C14 ZrOs$_{2}$, (10$\bar{1}$0) surface plane, 13.4 Å slab
functional: DFT (r2SCAN)
density of states within about 0.2 eV of the Fermi level: 1.051 states/eV per atom

Pt2Mo-type VNi2 in Immm, (010) surface, 8.8 Å film
functional: DFT-LDA
density of states within about 0.2 eV of the Fermi level: 1.243 states/eV per atom

Ti$_{2}$CN in R$\bar{3}$m
functional: DFT (PBEsol)
density of states within about 0.2 eV of the Fermi level: 0.323 states/eV per atom
mean Fermi velocity: 6.125 10⁵ m/s

Au, (111) film, about 12 Å thick, with Ag for the outermost Au
functional: LDA+SOC
remark: doubtful
density of states within about 0.2 eV of the Fermi level: 0.299 states/eV per atom

SnCu, (10-10) film, about 7 Å thick, with Ta for the outermost Sn
functional: DFT (PBE)
density of states within about 0.2 eV of the Fermi level: 1.101 states/eV per atom

PbSnSb$_{2}$ in P$\bar{6}$m2, (11$\bar{2}$0) surface plane, 7.7 Å slab
functional: DFT-LDA
remark: doubtful
density of states within about 0.2 eV of the Fermi level: 0.505 states/eV per atom

Fe$_{4}$Co in C2/m
functional: WC
remark: doubtful
density of states within about 0.2 eV of the Fermi level: 1.599 states/eV per atom

MgLiBi in F$\bar{4}$3m, (110) surface plane, 11.4 Å slab
functional: PBE+D3(BJ)
remark: doubtful
density of states within about 0.2 eV of the Fermi level: 0.129 states/eV per atom

PdAuSn$_{8}$ in C222
functional: DFT (PBE)
remark: doubtful
density of states within about 0.2 eV of the Fermi level: 0.440 states/eV per atom

titanium monosilicide in Cmmm, (010) surface plane, 10.5 Å slab
functional: AM05
density of states within about 0.2 eV of the Fermi level: 0.701 states/eV per atom

PdAu, slab cut parallel to the (110) plane, ~10 Å thick ({100} of the parent cubic lattice), outermost Au replaced by Pt
functional: DFT-LDA
density of states within about 0.2 eV of the Fermi level: 1.480 states/eV per atom

NbMo in Cmmm, (100) surface plane, 11.3 Å slab
functional: DFT (PBEsol)
density of states within about 0.2 eV of the Fermi level: 1.276 states/eV per atom

W2GeSi3 in Amm2
functional: DFT (PBE)
remark: doubtful
density of states within about 0.2 eV of the Fermi level: 0.129 states/eV per atom

HfTe2 in P-3m1
functional: rev-vdW-DF2
density of states within about 0.2 eV of the Fermi level: 0.197 states/eV per atom
mean Fermi velocity: 3.947 10⁵ m/s

hexagonal close-packed palladium, (10$\bar{1}$0) surface plane, 11.8 Å slab
functional: DFT-LDA
density of states within about 0.2 eV of the Fermi level: 2.076 states/eV per atom

metallic silver in R$\bar{3}$m, (0001) surface plane, 7.3 Å slab
functional: rev-vdW-DF2
remark: doubtful
density of states within about 0.2 eV of the Fermi level: 0.300 states/eV per atom

tellurium, slab cut parallel to the (001) plane, ≈10-Å-thick layer
functional: DFT (r2SCAN)
remark: doubtful
density of states within about 0.2 eV of the Fermi level: 0.590 states/eV per atom

Li4Ag2PbBi in R3m, (11-20) surface, 4.7 Å film
functional: r2SCAN+SOC
density of states within about 0.2 eV of the Fermi level: 0.242 states/eV per atom

Nb2Cr2CN in P4mm
functional: DFT (PBEsol)
density of states within about 0.2 eV of the Fermi level: 0.427 states/eV per atom
shear modulus (Hill average): 170.5 GPa
Young's modulus (Hill average): 429.7 GPa
elastic constant C11: 542.8 GPa
elastic constant C12: 228.9 GPa
elastic constant C13: 156.9 GPa

tantalum(IV) carbide in P6$_{3}$mc, (10$\bar{1}$0) surface plane, 14.7 Å slab
functional: DFT (PBE)
density of states within about 0.2 eV of the Fermi level: 0.357 states/eV per atom

face-centered cubic technetium, (001) surface plane, 9.7 Å slab
functional: DFT (PBE)
density of states within about 0.2 eV of the Fermi level: 1.229 states/eV per atom

ordered Al$_{0.75}$In$_{0.25}$ in I4/mmm, (100) surface plane, 6.3 Å slab
functional: DFT (PBE)
density of states within about 0.2 eV of the Fermi level: 0.463 states/eV per atom

strontium iron arsenide in I4/mmm, (101) surface plane, 7.4 Å slab
functional: DFT (PBEsol)
remark: doubtful: the average over energy may be far from the value at the Fermi level itself, and can even change the other way
density of states within about 0.2 eV of the Fermi level: 0.945 states/eV per atom

hcp Y in P63/mmc, (10-10) surface, 9.3 Å film
functional: r2SCAN+rVV10
density of states within about 0.2 eV of the Fermi level: 1.791 states/eV per atom